Simulation summary

According to DD-RSH-CAM, interstitial Ti in ferroelectric orthorhombic zirconium oxide (remark: a lower state may be missing; a further charge may be stable; this method missed its lab check) has a highest stable charge state of 4 e and a lower limit of the stable charge states of 0.00 e. At the rev-vdW-DF2 with spin-orbit coupling level, a 5-layer stack of WSe2 in AbA BcB CaC AbA BaB stacking (stacking order: bottom → top, anions: uppercase) (remark: not checked against measurements) shows an avg. ESP at layer 2 atoms minus avg. ESP at layer 1 atoms (bottom-up numbering) of -42.3 mV, an avg. ESP at layer 3 atoms minus avg. ESP at layer 2 atoms (bottom-up numbering) of -52.9 mV, an avg. ESP at layer 4 atoms minus avg. ESP at layer 3 atoms (bottom-up numbering) of -52.4 mV and an avg. ESP at layer 5 atoms minus avg. ESP at layer 4 atoms (bottom-up numbering) of -10.7 mV. At the B2GP-PLYP-D3(BJ)//ωB97X-D3(BJ) level, the gas-phase dissociative electron attachment e⁻ + ZnCl2(NCMe) → ZnCl(NCMe)⁻ (as loosely held pieces) + Cl (NCMe: acetonitrile) (remark: not checked against measurements) shows a thermochemical onset at 0 K of 2.37 eV. At the hybrid DFT (HSE06) level, a Cu atom occupying a Zn lattice site neighboring a Zn-site vacancy in ZnO (zinc(II) oxide) (at the lowest point of the migration energy curve) (remark: a rival form or path lies close; the supercell may bias an open shell's anisotropy; not checked against measurements) shows a minimum principal component of the elastic dipole tensor, charge state -2, Fermi level at the valence band maximum (positive for expansion) of 0.2 eV, an intermediate principal component of the defect elastic dipole in charge state -2, Fermi energy at the valence-band maximum, positive for a defect that expands the host of 2.3 eV and a maximum eigenvalue of the elastic dipole tensor Pij for q = -2 and EF = E_VBM (positive = expansive) of 3.1 eV. According to HSE06 on r2SCAN geometries, an H atom (neighbours Zn at 1.83 Å (which has 4 O); nearest O at 2.16 and 2.39 Å) with the most spin in its sphere at interstitial H (charge 0; as H on metal; nearest metals Zn at 1.8 Å, Ga at 2.2 Å, Zn at 2.4 Å, Zn at 2.6 Å and Ga at 2.7 Å) in amorphous InGaZnO₄ quenched at 3 K/ps (remark: a learned potential made the glass; this form is never the stable one in HSE06) has an atomic s spin population ρs in the PAW sphere of 0.271 electrons. According to DFT (r2SCAN), an O atom (bonded to 1 In and 3 Zn; 3.73 Å from the defect) at interstitial H (charge +1; as a hydroxyl; nearest metals Zn at 2.3 Å, Zn at 2.5 Å, Ga at 2.5 Å, In at 2.9 Å and Ga at 3.0 Å) in amorphous 1:1:2 indium-gallium-zinc oxide (remark: such values missed their lab check; a learned potential made the glass) has a C_Q (e²qQ/h) of ¹⁷O of 2.13 MHz and a η (EFG) of 0.80. According to DFT (r2SCAN), a B atom occupying a Si lattice site neighboring a Ge atom occupying a Si lattice site in α-quartz silicon dioxide in No. 154 (charge state -1) (remark: such values missed their lab check) has an initial-state Si 2p core-level binding energy shift relative to the pristine crystal for an atom 3.9 Å from the defect center of -0.69 eV, an initial-state O 1s core-level binding energy shift relative to the pristine crystal for an atom 4.3 Å from the defect center of -0.86 eV and an initial-state Si 2p core-level binding energy shift relative to the pristine crystal for an atom 4.4 Å from the defect center of -0.67 eV. According to rev-vdW-DF2 with spin-orbit coupling, a van der Waals stack of two oppositely oriented ZrSe₂ monolayers in the AbC AcB arrangement (stacking order: bottom → top, anions: uppercase) (remark: not checked against measurements) has an energy of the valence band top at the Gamma point measured from the vacuum level above of -5.496 eV, a contribution of layer 1 from the bottom to the valence band maximum of 80 %, a contribution of layer 2 from the bottom to the valence band maximum of 20 %, a CBM energy at the M point referenced to the top-surface vacuum level of -5.335 eV, a layer-resolved CBM weight (layer 1, numbered bottom to top) of 1 % and a layer-resolved CBM weight (layer 2, numbered bottom to top) of 99 %. At the r2SCAN on HSE06 geometries level, a N atom occupying an O lattice site neighboring an O-site vacancy in β-gallia (charge 0, spin 1/2, on the O site with 3 Ga at a mean 1.91 Å and the O site with 4 Ga at a mean 2.01 Å, about Cs symmetry, nucleus: O with 3 Ga at 1.84 to 1.96 Å, 3.52 Å from the atom with the most spin, mean of 2 alike) (remark: this charge is never the stable one) shows an eQV_zz/h at the ¹⁷O nucleus of 5.78 MHz and a net spin within the atom's Voronoi cell of 0.014 electrons. At the transition-state theory on optB88-vdW//r2SCAN+rVV10 level, the reaction [C4H4N]* + MoO2Cl2 → Cl* + [C4H4N]MoO2Cl at a full inhibitor layer of pyrrole (bound by pyrrole + OH* → C4H4N* + H2O; 2.7 per nm²), less one molecule per cell, on amorphous Al₂O₃ surface bearing 7.2 OH groups per nm² (lateral cell area 1.11 nm², under 10 Pa of gas) (remark: not checked against measurements; from a constrained structure, not a true saddle; one patch of a glass that a learned potential made; the slab has a lower form; with estimated vibrations) shows a log10 of the net rate per site in s⁻¹ at 250 °C, ignoring competing reactions of -1.6, a log10 of the net rate per site in s⁻¹ at 400 °C, ignoring competing reactions of -1.3 and a log10 of the net rate per site in s⁻¹ at 550 °C, ignoring competing reactions of -1.1. At the DFT (r2SCAN) level, a C atom occupying an As lattice site neighboring interstitial H in cubic boron monoarsenide (most favourable atomic arrangement for each defect charge) (remark: not checked against measurements) shows a lowest eigenvalue of the elastic dipole tensor in charge state 0 (positive for lattice expansion) of -11.8 eV, an intermediate eigenvalue of the elastic dipole tensor in charge state 0 (positive for lattice expansion) of -11.8 eV and a maximum eigenvalue of the elastic dipole tensor Pij for q = 0 (positive = expansive) of 1.1 eV. At the r2SCAN+rVV10 level, the reaction Si-O + H2O → Si-OH + H-O of one molecule with one Si-O bond in HfSiO₄ in the amorphous state (one typical bond, r = 1.62 Å, θ(Si–O–Si) = 133°, nearest neighbors of attacked Si: 4 O, of leaving O: 2 Si) (remark: this method missed its lab check on reaction energies; a learned potential made the glass; other bonds change too; the search is unsure in glasses with a metal) shows an energy of reaction from the separated gas molecule and glass, negative when energetically favored of 0.24 eV.